| Compound | Symmetry | Case | Functional | Remark | Result |
|---|---|---|---|---|---|
| ScGaN2 | C2 | - | PBE | - | volume 11 Å³/atom |
| boron antimonide | - | nanosheet | MACE-MPA-0+D3(BJ) (machine-learned potential) | without LO-TO splitting | top optical phonon 687 cm-1 |
| AlB5Sb6 | P-6m2 | - | PBE+D3(BJ) | - | density 5.284 g/cm³; mean distance to the nearest neighbour 2.303 Å; lattice constant a 3.899 Å; lattice constant c 19.37 Å; mean distance from the Sb site to its 3 nearest neighbours 2.307 Å |
| Ag3Sn | Fm-3m | - | LDA | - | density of states within about 0.2 eV of the Fermi level 0.218 states/eV per atom; mean Fermi velocity 11.71 10⁵ m/s |